Simulation summary

Task: estimate the r2SCAN, of the electrons alone, at long wavelengths result for Li8GeO6 (P63cm).
Answer: optical refractive index 1.661 and n_max − n_min 0.006

Q: What does r2SCAN, of the electrons alone, at long wavelengths give for InTiNbN4 (#46)?
A: The optical refractive index is 3.095 and the n_max − n_min is 0.119.

Task: estimate the r2SCAN, of the electrons alone, at long wavelengths result for Rb2Mo3O10 (#15).
Answer: optical refractive index 1.747 and n_max − n_min 0.084

Task: estimate the r2SCAN, of the electrons alone, at long wavelengths result for LiAlF4 (P4/mmm).
Answer: optical refractive index 1.275 and n_max − n_min 0.009

Q: What does r2SCAN, of the electrons alone, at long wavelengths give for AgC4N3 (#43)?
A: The optical refractive index is 1.762 and the n_max − n_min is 0.332.

Q: What does r2SCAN, of the electrons alone, at long wavelengths give for PdGeS (Pca21)?
A: The optical refractive index is 4.690 and the n_max − n_min is 0.310.

Q: What does r2SCAN, of the electrons alone, at long wavelengths give for La4O4SeS (P-3m1)?
A: The optical refractive index is 2.240 and the n_max − n_min is 0.022.

Task: estimate the r2SCAN, of the electrons alone, at long wavelengths result for KHoTi2O6 (#26).
Answer: optical refractive index 2.308 and n_max − n_min 0.100

Q: What does r2SCAN, of the electrons alone, at long wavelengths give for V2O5 (#33)?
A: The optical refractive index is 2.303 and the n_max − n_min is 0.293.
In experiments on V2O5 (Pmmn), the refractive index is 2.42.

Q: What does r2SCAN, of the electrons alone give for defect chalcopyrite HgAl2Se4?
A: The optical refractive index is 2.523 and the n_max − n_min is 0.092.

Task: estimate the r2SCAN, of the electrons alone, at long wavelengths result for α-TiNBr.
Answer: optical refractive index 2.719 and n_max − n_min 1.076

Q: What does r2SCAN, of the electrons alone, at long wavelengths give for Y2(SO4)3 (#60)?
A: The optical refractive index is 1.548 and the n_max − n_min is 0.012.

Task: estimate the r2SCAN, of the electrons alone, at long wavelengths result for NaAlSi2O6 (P43212).
Answer: optical refractive index 1.521 and n_max − n_min 0.007
As measured, NaAlSi2O6 (jadeite, C2/c) has a refractive index of 1.65 (at 589 nm, single mean value for birefringent mineral) and a size of the birefringence of 0.02 (single crystal, at 589 nm).

Task: estimate the r2SCAN, of the electrons alone result for CsAgO (#139).
Answer: optical refractive index 1.915 and n_max − n_min 0.186

Q: What does r2SCAN, of the electrons alone, at long wavelengths give for KHCO3 (P1)?
A: The optical refractive index is 1.465 and the n_max − n_min is 0.184.

Q: What does r2SCAN, of the electrons alone, at long wavelengths give for K2CaBeF6 (#225)?
A: The optical refractive index is 1.464 and the n_max − n_min is 0.000.

Task: estimate the PBEsol, of the electrons alone, at long wavelengths result for NaBeTaO4 (#62).
Answer: optical refractive index 1.921 and n_max − n_min 0.352

Task: estimate the r2SCAN, of the electrons alone, at long wavelengths result for Ca3Al2As4 (C2/c).
Answer: optical refractive index 2.907 and n_max − n_min 0.149

Task: estimate the r2SCAN, of the electrons alone, at long wavelengths result for NaGaS2 (#140).
Answer: optical refractive index 2.201 and n_max − n_min 0.282

Task: estimate the r2SCAN, of the electrons alone, at long wavelengths result for BiPO4 (I41/amd).
Answer: optical refractive index 1.983 and n_max − n_min 0.135

Q: What does r2SCAN, of the electrons alone, at long wavelengths give for Th(UO2)6(SO4)8 (#202)?
A: The optical refractive index is 1.521 and the n_max − n_min is 0.000.

Q: What does r2SCAN, of the electrons alone, at long wavelengths give for Li2HPO4 (#4)?
A: The optical refractive index is 1.510 and the n_max − n_min is 0.043.

Task: estimate the r2SCAN, of the electrons alone, at long wavelengths result for BaSrTi2O6 (#8).
Answer: optical refractive index 2.319 and n_max − n_min 0.069
In experiments on Ba0.5Sr0.5TiO3 (alloy, Pm-3m), the refractive index is 2.45 (film, at 470 nm, 298 K).

Task: estimate the r2SCAN, of the electrons alone, at long wavelengths result for NaIO2F2 (#63).
Answer: optical refractive index 1.613 and n_max − n_min 0.276